r²SCAN+rVV10 run on Pmc21 AlGaN2(010) on Fm-3m Rh(100) (remark: this method missed its lab check) finished: static permittivity of the film along the normal = 8.77
r²SCAN+rVV10 run on SrF2 (111) (Fm-3m) on VN (100) (Fm-3m) (remark: this method missed its lab check) finished: static permittivity of the film along the normal = 6.39